When the (0 1 2) facet of orthorhombic Pd-Pb compound Pd5Pb3 (Pmmn) is calculated with r²SCAN, the surface energy σ is 0.89 J m-2.